## monoclinic C2Cl6Zn (space group P21/c), at 2 GPa
r²SCAN+D3(BJ) results
mean electron effective mass: 1.15 electron masses

## orthorhombic BAlN2 (space group Pca21), -1.5% biaxial strain in the (001) plane
DFT (PBEsol) results
mean electron effective mass: 0.52 electron masses